Calculated properties

| compound | symmetry | method | compression modulus [GPa] |
|---|---|---|---|
| hexagonal Ca₃Sb₂P | P6₃ | PET-OMat-S (machine-learned potential) | 41 |
| LiNbO3-type ZnTiO₃ | R3c | optPBE-vdW | 167 |
| monoclinic CdZn₃S₃Te | Cm | PET-MAD-S 1.6+D3(BJ) (machine-learned potential) | 61 |
| monoclinic Ba₂Mg₂BiAsH₂ | P2₁/m | PET-OMAD-S (machine-learned potential) | 30 |
| tetragonal Ba₂Mn₂Al₅In | I4/mmm | DFT-PBEsol | 71 |
| FrK2Ag3Bi2 | R-3m | PET-MAD-S 1.6 (machine-learned potential) | 18 |
| Y3Ag3Si2Ge | P-62m | MACE-MPA-0 (machine-learned potential) | 87 |
| orthorhombic Fe₃Al₂ | Fdd2 | DFT-PBEsol | 156 |